Simulation summary

With LAK, we obtain for a neutral Mo interstitial in Y2SiMoO8 (space group C2) (24-atom cell) (remark: doubtful: the moment doesn't fit the electron count, so bands are partly filled on this k-mesh) a total spin moment per cell of 0.870 μB and a largest atomic spin magnetic moment of 1.031 μB.
With r2SCAN+D3(BJ)-ATM, we obtain for the point defect H(O) (next to 1 Ti) in K2NiF4-type Sr2TiO4 (1 in every 20 substituted) (remark: doubtful) a total spin moment per cell of 0.111 μB and a largest atomic spin magnetic moment of 0.018 μB.
Calculations on the point defect Se(Cu) in stannite-type Cu2CdSiTe4 (1 in every 8 substituted) with r2SCAN+D4 yield a total spin moment per cell of 1 μB and a largest atomic spin magnetic moment of 0.270 μB.
With DFT-PBEsol, we obtain for Au substituting for Mg in MgZnSi2P4 (space group I-4) (1 in 5) (remark: doubtful) a total spin moment per cell of 0.330 μB and a largest atomic spin magnetic moment of 0.047 μB.